Simulation summary

Task: estimate the r2SCAN result for Hf2Ta2Rh (space group I4/mmm).
Answer: real permittivity ε′ at 633 nm -2.3 and imaginary dielectric function ε2(633 nm) 20

Q: What does r2SCAN give for Ba₂Zn(PO₄)₂ (space group C2/m, #12)?
A: The E_above_hull is 37 meV per atom, the energy of cohesion is 5.49 eV per atom and the ρ_calc is 4.18 g/cm3.